DFT results

According to GGA-PBEsol, the (11-20) surface of Sn3Ge4C [P3m1] (10.1 Å film) has a surface energy of 0.56 J/m².
At the GGA-PBEsol level, a (100) slab of Pt₄Ag [I4/m] (slab thickness = 9.4 Å) shows a surface energy of 2.15 J/m².
According to HISS, a (001) slab of YPo [Fm3̄m] (slab thickness = 15.6 Å) (remark: doubtful: it includes the strain energy of another functional's geometry) has a surface energy of 0.11 J/m².
According to HSE06 hybrid DFT, a (110) slab of Ca₃Pt₄Ga₂ [C2/m] (slab thickness = 7.8 Å) (remark: doubtful: it includes the strain energy of another functional's geometry) has a surface energy of 1.07 J/m².
According to HSE06 hybrid DFT, a (001) slab of anticotunnite Mg₂Si (slab thickness = 16.0 Å) (remark: doubtful: it includes the strain energy of another functional's geometry) has a surface energy of 0.81 J/m².
According to r2SCAN meta-GGA, a (010) slab of Cd₂ZnS₂Te [Cm] (slab thickness = 4.1 Å) has a surface energy of 0.28 J/m².
At the GGA-PBEsol level, a (112̄0) slab of MgHg₂ZnTe₄ [R3m] (slab thickness = 6.8 Å) shows a surface energy of 0.26 J/m².
At the GGA-PBEsol level, a (101̄1) slab of Co₅Ge₃ [P6₃/mcm] (slab thickness = 7.4 Å) shows a surface energy of 1.92 J/m².
At the HSEsol level, a (110) slab of MgIr₄ [I4/m] (slab thickness = 12.9 Å) (remark: doubtful: it includes the strain energy of another functional's geometry) shows a surface energy of 3.62 J/m².
At the HISS level, a (101) slab of BaFe₂Si₂ [I4/mmm] (slab thickness = 7.6 Å) (remark: doubtful: it includes the strain energy of another functional's geometry) shows a surface energy of -0.90 J/m².
According to HSE06 hybrid DFT, a (110) slab of Rb₄HfTe₄ [I4̄2m] (slab thickness = 10.5 Å) has a surface energy of 0.18 J/m².
According to r2SCAN meta-GGA, a (100) slab of Ga₂PAs [Pca2₁] (slab thickness = 10.2 Å) has a surface energy of 0.63 J/m².